First-principles data

Compound & Space group & Case & Method & Remark & Result \\
\hline
polar orthorhombic (Pca21) ZrO2 with Gd on 3.12% of the cation sites and F on 1.56% of the anion sites & - & stress-free, one quasi-random Zr31GdO63F cell, uniform polarization reversal with oxygen crossing the cation planes, through Pbcm & DFT-LDA & the same calculation in r2SCAN+rVV10 missed its lab check; real films switch at far lower fields & intrinsic coercive field for forward switching, from the steepest slope of the energy path 14.2 MV/cm; homogeneous-switching coercive field from the path's steepest slope, backward 14.3 MV/cm \\
Cu_2 on clean TiC(100) & - & lowest form found, unreacted with the surface & RPBE & the same calculation in r2SCAN+rVV10 missed its lab check & island binding energy per atom with respect to well-separated adatoms (> 0 if bound) 0.30 eV; single-atom removal energy, referenced to an isolated adatom on the surface 0.60 eV; formation energy per atom relative to the bulk metal 0.94 eV; E$_b$ = (E$_{slab}$ + n E$_{atom}$ − E$_{cluster}$/slab)/n 2.10 eV \\
cyclo[C(C(C)(CH$_3$))CHCHC(CH$_2$)CHCH](ads) on Ru(0001) & - & - & rev-vdW-DF2 & - & minimum bond length from adsorbed-species carbon to surface ruthenium 2.00 Å; longest C–C bond in the adsorbed species 1.51 Å \\
cubic Rh & Fm$\bar{3}$m, no. 225 & under a constant hydrostatic pressure of 4 GPa, in tension along [100], other stresses relaxed, stress and strain counted from the hydrostatic state & r²SCAN & run without spin, though a magnetic state lies lower at the highest stress & [010] lateral strain at a longitudinal tensile strain of 1% -0.3 %; [010] lateral strain at a longitudinal tensile strain of 2.5% -0.7 %; [010] lateral strain at a longitudinal tensile strain of 5% -1.4 %; [010] lateral strain at a longitudinal tensile strain of 7.5% -2.0 %; [010] lateral strain at a longitudinal tensile strain of 10% -2.5 % \\
α-Al2O3 & R-3c & N on O's site next to a vacancy of Al, charge -3, spin 1/2, about C1 symmetry, nucleus: O with 4 Al at 1.84 to 1.99 Å, 2.62 Å from the atom with the most spin & DD-PBE0 on HSE06 geometries & - & a$_{iso}$(¹⁷O) -16.6 MHz; ¹⁷O anisotropic HFCC A$_{aniso}$ (A∥ = A$_{iso}$ + 2A_aniso) -6.38 MHz; ¹⁷O quadrupole coupling constant 2.41 MHz; site spin magnetisation (Voronoi-cell integration) 0.036 electrons \\
α-quartz SiO$_2$(0001) with a geminal silanol density of 9.7 nm⁻² & - & Zr atom (in C8H25N4Zr; bonded to 4 N, and to O of the surface) of reacted Zr(NMe2)4 (turned into C8H25N4Zr (with H from the slab, on O)), coverage 0.70 per nm² & r²SCAN ΔSCF on r²SCAN+rVV10 geometries & its lab check passed, but had no case like this; its calibration, in a metal, may not carry over; other products may be lower; less sure for a transition metal in a compound & Zr 3d5/2 XPS peak position on a binding-energy scale zeroed at the adsorbate-free surface's vacuum level and calibrated with one measured line 185.60 eV \\
free-standing Hf$_{0.5}$Zr$_{0.5}$O$_2$ slab (parent phase: tetragonal P42/nmc, orientation: (101), cation layers: 5) & - & indexed on a 3.6 × 3.6 × 5.2 Å cell, Hf and Zr in alternate planes, with 3 H2O taken up on each face per 45 Å² cell & r²SCAN+rVV10 & not checked against measurements; it may have no barrier to the lower form; only metastable & magnitude of the lateral cation–anion polar displacement at the film's mid-thickness 0.028 Å; size of the out-of-plane polar shift between the cation and anion sublattices in the middle of the film 0.003 Å \\
gas-phase reaction Li(iPr-amd) → Li + iPr-amd & - & iPr-amd: N,N'-diisopropylacetamidinato & a collision-limit estimate on ωB97M-V//PBE0-D3(BJ) & not checked against measurements & upper limit of log10 k∞ (k∞ in s⁻¹) at 200 °C -24.4; upper limit of log10 k∞ (k∞ in s⁻¹) at 300 °C -17.2; upper limit of log10 k∞ (k∞ in s⁻¹) at 400 °C -12.1 \\
a-HfO$_2$/a-SiO$_2$ stack & - & interstitial H (charge -1; 3.0 Å into the amorphous SiO2 from the interface; nearest its centre are H at 0.0 Å, Si at 1.5 Å and O at 2.4 Å) in a stack & PBEsol on HSE06 geometries & atoms' shifts narrowly missed their lab check; one small model of the interface; includes a wider rearrangement of the stack & defect-induced initial-state ΔE$_B$(Si 2p) for one atom at a distance of 1.5 Å from the defect center -0.90 eV; defect-induced initial-state ΔE$_B$(O 1s) for one atom at a distance of 2.4 Å from the defect center -0.60 eV; defect-induced initial-state ΔE$_B$(O 1s) for one atom at a distance of 2.5 Å from the defect center -1.18 eV; defect-induced initial-state ΔE$_B$(O 1s) for one atom at a distance of 2.6 Å from the defect center 0.03 eV; defect-induced initial-state ΔE$_B$(O 1s) for one atom at a distance of 2.7 Å from the defect center -0.33 eV; defect-induced initial-state ΔE$_B$(O 1s) for one atom at a distance of 2.9 Å from the defect center -0.21 eV \\
gas-phase reaction e + Ba(OH)$_2$ → OH⁺ + Ba(OH) + 2e & - & - & ωB97M-V//ωB97X-D3(BJ) & not checked against measurements & thermochemical onset at 0 K 17.56 eV \\
wurtzite CoO(0001) with 5.7 bridging OH per nm² (a model of native cobalt oxide) & - & Mo(CO)6 adsorbed, 1.40 nm² cell & rev-vdW-DF2//r²SCAN+rVV10 & not checked against measurements; this method nearly closes the oxide's gap & E$_{ads}$ of the molecule (negative = bound) -0.37 eV \\
InGaZnO$_4$ (amorphous) & - & Ga atom (bonded to 4 O; 3.47 Å from the defect) at interstitial H (charge -1; as H on metal; nearest metals Zn at 1.6 Å, In at 2.1 Å, Zn at 2.8 Å, In at 3.0 Å and Ga at 3.3 Å) & r²SCAN & such values missed their lab check; a learned potential made the glass; usually not the lowest form at this charge & C_Q (e²qQ/h) of ⁷¹Ga -9.6 MHz; asymmetry η$_Q$ of the quadrupole coupling tensor 0.69 \\
3C-CSi & F$\bar{4}$3m, no. 216 & bismuth replacing carbon, charge +1, no free-carrier scattering, 1e20 defects/cm³ & PBEsol (partly with r²SCAN force constants) + T-matrix and Boltzmann transport & the same calculation in r2SCAN missed its lab check on dopants that give free carriers; the defect's scattering is probably a little low & mean defect scattering rate of 2 THz phonons 14 ns⁻¹; mean defect scattering rate of 3 THz phonons 1100 ns⁻¹; mean defect scattering rate of 4 THz phonons 75 ns⁻¹; mean defect scattering rate of 6 THz phonons 53 ns⁻¹; mean defect scattering rate of 8 THz phonons 140 ns⁻¹; mean defect scattering rate of 12 THz phonons 130 ns⁻¹ \\
amorphous phase of Si$_3$N$_4$ & - & one Ne atom, at one cell's bottleneck, in a ring of 5 Si and 5 N atoms, centred 1.28 Å from the nearest atom of the undisturbed glass, closest contact Ne to Si 2.08 Å & r²SCAN+rVV10 & not checked against measurements; a learned potential made the glass; bonds of the glass change & gas permeation barrier, taken as the maximum insertion energy along the easiest path through the glass with respect to the free gas 4.47 eV; migration barrier from the lowest-energy site to the highest saddle point on the most favorable path through the glass 4.40 eV; zero-point vibrational energy correction to the permeation barrier height 0.05 eV \\
Al(C2H5)3 adsorbed on Al-terminated RuAl(100) precovered with 14.9 Al per nm² & - & 1.07 nm² cell & rev-vdW-DF2 & an adsorbed state may be short-lived; the layer is metastable & q$_{Bader}$(ads) -0.30 e; adsorption-induced work function shift Δφ -0.26 eV; ω$_{max}$ of the adsorbate (harmonic) 2987 cm⁻¹ \\
cubic GaSb & F$\bar{4}$3m, no. 216 & substitutional Ge on the Ga sublattice at an anti-phase boundary on (110), charge +1 & r²SCAN (VASP) & not checked against measurements & E$_{seg}$ at the site nearest the fault plane, negative for binding -0.267 eV \\